{"compound": "3C-SiC", "system": "Be_Si, total magnetic moment 2 μB for q = 0 and 1 μB for q = -1", "method": "hybrid DFT (HSE06)", "remark": "the spin is unsure; from an extrapolated curve; such values missed their lab check", "ΔE_rel at q = 0, initial geometry q = -1 [eV]": 0.35, "Huang–Rhys factor in charge state 0, starting from the geometry of charge state -1": 6.1}
{"compound": "c-Si", "system": "S_Si-S_Si, total magnetic moment 1 μB for q = +1 and 0 μB for q = 0", "method": "HISS", "remark": "depends on the cell's size; such values missed their lab check", "ΔE_rel at q = +1, initial geometry q = 0 [eV]": 0.01, "Huang–Rhys factor in charge state +1, starting from the geometry of charge state 0": 0.45, "effective vibrational energy ħΩ of the charge +1 state along the +1/0 configuration coordinate [meV]": 27, "ΔE_rel at q = 0, initial geometry q = +1 [eV]": 0.01, "Huang–Rhys factor in charge state 0, starting from the geometry of charge state +1": 0.43, "effective vibrational energy ħΩ of the charge 0 state along the +1/0 configuration coordinate [meV]": 26}
{"compound": "wurtzite AlN", "system": "Mg_Al-V_Al, total magnetic moment 3 μB for q = -1 and 2 μB for q = -2", "method": "hybrid DFT (HSE06)", "remark": "the spin is unsure; the pair isn't bound at some charges; such values missed their lab check", "ΔE_rel at q = -1, initial geometry q = -2 [eV]": 0.60, "Huang–Rhys factor in charge state -1, starting from the geometry of charge state -2": 9.0, "effective vibrational energy ħΩ of the charge -1 state along the -1/-2 configuration coordinate [meV]": 55, "ΔE_rel at q = -2, initial geometry q = -1 [eV]": 0.62, "Huang–Rhys factor in charge state -2, starting from the geometry of charge state -1": 8.6, "effective vibrational energy ħΩ of the charge -2 state along the -1/-2 configuration coordinate [meV]": 61}
{"compound": "β-Si3N4", "space_group": "No. 176", "system": "Si_N-H_i, 3-coordinate N site, mean N–Si bond length 1.74 Å, spin-only moments 1 μB (charge -1) and 0 μB (charge -2), charge -2 in a higher-lying local minimum", "method": "DFT (r2SCAN)", "remark": "one charge is never the lowest (negative U); the pair isn't bound at some charges; such values missed their lab check", "ΔE_rel at q = -1, initial geometry q = -2 [eV]": 1.06, "Huang–Rhys factor in charge state -1, starting from the geometry of charge state -2": 28, "effective vibrational energy ħΩ of the charge -1 state along the -1/-2 configuration coordinate [meV]": 32, "ΔE_rel at q = -2, initial geometry q = -1 [eV]": 1.02, "Huang–Rhys factor in charge state -2, starting from the geometry of charge state -1": 28, "effective vibrational energy ħΩ of the charge -2 state along the -1/-2 configuration coordinate [meV]": 31}
{"compound": "baddeleyite-type HfO2", "system": "Sc_Hf-Cu_i, total magnetic moment 0 μB for q = 0 and 1 μB for q = -1, metastable configuration at q = 0", "method": "HISS", "remark": "one charge is never the lowest (negative U); such values missed their lab check", "ΔE_rel at q = 0, initial geometry q = -1 [eV]": 1.38, "Huang–Rhys factor in charge state 0, starting from the geometry of charge state -1": 38, "effective vibrational energy ħΩ of the charge 0 state along the 0/-1 configuration coordinate [meV]": 31, "effective vibrational energy ħΩ of the charge -1 state along the 0/-1 configuration coordinate [meV]": 29}